Computed values

Formula; System; Method; Remark; Activation barrier from the adsorbed state [eV]; Transition-state energy relative to the separated reactants [eV]; ΔE‡_rev (adsorbed products) [eV]; Overall reaction barrier, maximum energy rise from any state to a subsequent state, including product desorption [eV]
hydroxylated β-Ga2O3 substrate, (010) face, OH site density 5.8 nm^-2 (terminal) and 5.8 nm^-2 (bridging); reaction OH* + tBuOH → OtBu* + H2O (surface group's replacement), 1.37 nm² cell; RPBE//r2SCAN+rVV10; "not checked against measurements; the barrier may be largely the molecule's release from another site"; 0.71; 0.99; 0.63; 0.99